Computed values

With r2SCAN+rVV10//rev-vdW-DF2, we obtain for the bond scission of adsorbed CH$_3$CH$_2$C that gives CH$_3$CHC* and H* on iridium (111) (remark: not checked against measurements) a reaction energy relative to isolated adsorbed species, without coadsorbate interactions of -0.05 eV.
With r2SCAN, we obtain for oxygen vacancy (V_O) close to the interface between amorphous Al$_2$O$_3$ and amorphous SiO$_2$ (d = 3.1 Å from interface 1 into a-SiO$_2$, local coordination 2 × Si) (remark: one site in one model; shallow levels aren't counted; includes a wider rearrangement of the stack) a thermodynamically stable charge state with E$_F$ at the valence band maximum of amorphous Al$_2$O$_3$ of 2 e and an equilibrium charge state at E$_F$ = E$_C$ in a-Al$_2$O$_3$ of 0.00 e.
Calculations on AlBr adsorbed at the Al-terminated γ-TiAl(110) surface with optB88-vdW//rev-vdW-DF2 (remark: the same calculation in rev-vdW-DF2 missed its lab check on binding energies) yield a harmonic Gibbs free energy of adsorption at 10 Pa and 200 °C of -1.09 eV, a harmonic Gibbs free energy of adsorption at 10 Pa and 300 °C of -0.85 eV and a harmonic Gibbs free energy of adsorption at 10 Pa and 400 °C of -0.62 eV.
With r2SCAN+rVV10//rev-vdW-DF2, we obtain for an adlayer of atomic Ti on Si/Ti-terminated C54-TiSi2(131) (axes a < b < c) (in-plane cell area 1.11 nm²) (remark: not checked against measurements; the surface itself rearranges; lies above a mixture of thinner and denser layers in rev-vdW-DF2; may include the slab's own magnetism; the program warned about an electronic state) a mean formation energy per adsorbate under Ti-rich conditions (μ_Ti of the bulk solid) at 5.4 nm⁻² of 0.26 eV and a mean formation energy per adsorbate under Ti-rich conditions (μ_Ti of the bulk solid) at 7.2 nm⁻² of 0.21 eV.
Calculations on interstitial O in amorphous Ga-Zn oxide (Ga:Zn = 1:2) (at a site where it rests at charge 0 as a peroxide ion, with O bonded to Zn at 1.97 Å, Zn at 2.04 Å, Zn at 2.20 Å, and O bonded to Zn at 2.01 Å, Ga at 2.20 Å, Zn at 2.50 Å) with DD-PBE0 (remark: a learned potential made the glass; not checked against measurements, and a related check on crystals missed; a single hole may be bound too weakly; one site in one model; includes a lasting rearrangement of the glass) yield a (-1/-2) CTL below the CBM of 1.66 eV and a (-1/-2) CTL above the VBM of 2.37 eV.
Calculations on substitutional F on the O site in amorphous In-Zn-O (In:Zn = 2:1) (O site originally coordinated by two Zn at 2.07 and 2.10 Å and two In at 2.17 and 2.32 Å) with r2SCAN (remark: a learned potential made the glass; not checked against measurements; one site in one model; in a larger cell the conduction band may take its electrons; includes a lasting rearrangement of the glass) yield a (+1/-1) CTL below the CBM of -1.67 eV.
Calculations on substitutional La on the Ge site in zinc-blende GeSi with G₀W₀@r2SCAN + r2SCAN relaxation energies (remark: not converged with the cell's size; less sure for a partly filled d or f shell; a charge may not be stable; not checked against measurements) yield a (+1/0) CTL above the VBM of 0.39 eV and a (0/-1) CTL above the VBM of 0.52 eV.
Calculations on the removal of one surface atom as AlI(g) on Al(111) surface carrying 4.8 adsorbed iodine atoms per nm², with no termination before adsorption (surface area of 0.83 nm² per cell) with RPBE//r2SCAN+rVV10 (remark: not checked against measurements; an upper bound) yield a lowest-energy removal cost among the sites examined, any ligands taken off the surface of 1.56 eV.
Calculations on gaseous Zn(OSiMe3)2 with PBE0-D3(BJ) yield a Zn-O bond length (central atom to ligand) of 1.741 Å, an IAO atomic charge at the Zn center of 1.45 e and a Bader charge of the central Zn atom of 1.26 e.
With r2SCAN+rVV10//rev-vdW-DF2, we obtain for the reaction H2O* → OH* + H* on Rh(111) precovered with 11.9 O per nm² (1.01 nm² cell) (remark: not checked against measurements; the slab's lower magnetic state isn't used) a reaction energy relative to isolated adsorbed species, without coadsorbate interactions of 1.31 eV.
With r2SCAN with semicore states, we obtain for a Zn atom (bonded to 4 O at 1.94 to 2.09 Å) in amorphous InGaZnO4 of low density (5.53 g/cm³) (defect-free, quenched sample 3) (remark: such values missed their lab check; a learned potential made the glass) a ⁶⁷Zn quadrupolar coupling constant C_Q of 21.2 MHz.
Calculations on a 2-atom Rh cluster on bare bixbyite In2O3(111) (most stable structure found, including reactions with the surface) with r2SCAN+rVV10 (remark: it reacts with the surface, and a lower structure may well be missing) yield a min. d(Rh–Rh), intracluster of 2.57 Å, a shortest distance to a surface O atom of 1.83 Å, a net Bader charge of the cluster of 0.62 e, a total Hirshfeld spin moment of the cluster of 0.7 μ_B and a metal–support adhesion energy of the whole cluster, with the free cluster held in its adsorbed shape (positive if bound) of 5.00 eV.
Calculations on t-phase Hf$_{0.5}$Zr$_{0.5}$O$_2$ (P42/nmc) with 6.25% Sr (cation-site basis) and 3.12% compensating O vacancies (O-site basis) (epitaxially strained to the (001) plane of the polar phase at -2% biaxial strain, in its own lowest-energy orientation, single Hf$_{15}$Zr$_{15}$Sr$_2$O$_{62}$ SQS) with r2SCAN+rVV10 (remark: not checked against measurements; the tetragonal cell is distorted, and is tetragonal only on average) yield a mean high-frequency relative permittivity of 4.80.
Calculations on substitutional Ge on the Al site in corundum (alumina) (charge +1, atom: O with 1 Ge at 1.85 Å and 3 Al at 1.89 to 2.02 Å, 1.8 Å from the defect) with PBEsol ΔSCF on r2SCAN geometries (remark: such values missed their lab check) yield an O 1s core-level shift relative to the perfect crystal of 0.84 eV.
With transition-state theory on r2SCAN+rVV10, we obtain for the reaction PH3(g) → PH2* + H* (dissociative adsorption; PH2 goes to the Ga atom and H to the As atom) at two top atoms that surface each other across a trough (bare Ga and bare As) on clean GaAs(110) (1.35 nm² cell) (remark: this method missed its lab check on barriers) a log10 r (r in s⁻¹ per free site), from the gas phase at 1 Torr and 400 °C of 3.3, a log10 r (r in s⁻¹ per free site), from the gas phase at 1 Torr and 550 °C of 3.2, a log10 r (r in s⁻¹ per free site), from the gas phase at 1 Torr and 700 °C of 3.1, a log10 of the surface reaction rate constant in s⁻¹, starting from the adsorbed state, at 400 °C of 7.9, a log10 of the surface reaction rate constant in s⁻¹, starting from the adsorbed state, at 550 °C of 8.7 and a log10 of the surface reaction rate constant in s⁻¹, starting from the adsorbed state, at 700 °C of 9.3.
With r2SCAN+rVV10, we obtain for t-phase HfO$_2$ (P42/nmc) with 6.25% Al (cation-site basis) and 1.56% compensating O vacancies (O-site basis) (epitaxially strained to the (111) plane of the polar phase at 0% biaxial strain, in its own lowest-energy orientation, single Hf$_{30}$Al$_2$O$_{63}$ SQS) (remark: the tetragonal cell is distorted, and is tetragonal only on average) a mean Al charge state from Bader partitioning, positive for electron loss of 2.58 e, a mean Hf charge state from Bader partitioning, positive for electron loss of 2.73 e and a mean O charge state from Bader partitioning, positive for electron loss of -1.38 e.